Calculated properties

wurtzite-structured Al0.75Sc0.25N(0001) thin film with zirconium-terminated ZrB2(0001) top and bottom electrodes shorted together, 8 cation planes thick, ordered alloy with zigzag chains of the rarer cation, AlB2-type ZrB2 strained to fit the film, abrupt single-domain model, at the interface that the polarization points toward | r²SCAN+rVV10 (remark: not checked against measurements) | areal density of Sc(film)–Zr(electrode) contacts 8.4 per nm² | closest Sc(film)···Zr(electrode) contact 3.23 angstrom | average length of interfacial contacts between Sc atoms of the film and Zr atoms of the electrode 3.23 angstrom
wurtzite-structured Al0.67Sc0.33N(0001) thin film with boron-terminated ZrB2(0001) top and bottom electrodes shorted together, 8 cation planes thick, ordered alloy with zigzag chains of the rarer cation, AlB2-type ZrB2 strained to fit the film, abrupt single-domain model, at the interface that the polarization points away from | r²SCAN+rVV10 (remark: not checked against measurements) | areal density of Sc(film)–Zr(electrode) contacts 3.6 per nm² | closest Sc(film)···Zr(electrode) contact 3.56 angstrom | average length of interfacial contacts between Sc atoms of the film and Zr atoms of the electrode 3.56 angstrom